Computed values

RuAl3 [Pmmn] by HSE06 hybrid DFT → density of states within about 0.2 eV of the Fermi level 0.488 states/eV per atom
Hf2Ge [I4/mcm] by TM → density of states within about 0.4 eV of the Fermi level 0.419 states/eV per atom
cadmium germanium nitride [R-3m] by DFT-LDA → density of states within about 0.2 eV of the Fermi level 0.177 states/eV per atom, mean Fermi velocity 2.727 10⁵ m/s, elastic constant C11 105.9 GPa, elastic constant C12 59.04 GPa, elastic constant C13 81.20 GPa, elastic constant C33 272.0 GPa
LiTlO2 [P3m1] by WC → theoretical band gap 0.9 eV
Ti2CoIn [F-43m] by HSE06 hybrid DFT (remark: doubtful) → net magnetic moment 0.5 μB/atom
AgCd2AlS4 [I-42m], at the lattice parameters of AgHg2AlS4 by HSE06 hybrid DFT → theoretical smallest direct gap 2.493 eV
Rh2Ge [P-62m] by PET-OMAD-S (machine-learned potential) → shear modulus (Hill average) 59.40 GPa, Young's modulus (Hill average) 163.4 GPa, elastic constant C11 295.5 GPa, elastic constant C12 212.9 GPa, elastic constant C13 174.1 GPa, elastic constant C33 269.6 GPa
SrLaRu2Ge2 [P4mm] by MS0 → formation energy -0.6 eV/atom